DFT results

DFT (r2SCAN) gives ZnGaO(PO4) (C2/m) an incompressibility of 87 GPa. r2SCAN+rVV10 gives Na2FeSe2 (Ibam) an incompressibility of 35 GPa. DFT (r2SCAN) predicts that Eu2Cu2SiAs (Pc, No. 7) has an incompressibility of 72 GPa. r2SCAN+rVV10 gives RbAuS (P21/m, No. 11) an incompressibility of 14 GPa. DFT (r2SCAN) predicts that RbCuCl2 (Pa-3, No. 205) has an incompressibility of 10 GPa. DFT (PBE) gives K2TaWO6 (Fm-3m, No. 225) an incompressibility of 195 GPa. DFT (r2SCAN) predicts that LaNi4Zn (P-6m2) has an incompressibility of 136 GPa. DFT (r2SCAN) gives beryllium oxide (BeO) (Cmc21, No. 36) an incompressibility of 221 GPa. When BeO (bromellite, wurtzite, P63mc) is measured, the bulk modulus is 212 GPa (assuming K' = 4). DFT (PBE) predicts that Ti2CO (P4/mmm) (no spin) has an incompressibility of 242 GPa. DFT (PBE) predicts that wurtzite zinc oxide (P63mc, No. 186) has an incompressibility of 129 GPa. Measurements on it find a bulk modulus of 139.4 GPa (zincite, polycrystal, 298 K, adiabatic, 99% dense, ultrasonic interferometry). DFT (r2SCAN) gives TiMoC2 (P63/mmc, No. 194) (non-spin-polarized) an incompressibility of 317 GPa. DFT (r2SCAN) gives MgB2C2 (Pnma, No. 62) an incompressibility of 100 GPa. DFT (r2SCAN) predicts that NaPbVO4 (P-1, No. 2) (non-spin-polarized) has an incompressibility of 31 GPa. DFT (r2SCAN) gives NaEuW2O6 (Fm-3m, No. 225) an incompressibility of 225 GPa. DFT (r2SCAN) gives V6Ge2Si (P-62m) an incompressibility of 121 GPa. DFT (r2SCAN) predicts that ThCr2Si2-type BaCo2As2 has an incompressibility of 70 GPa.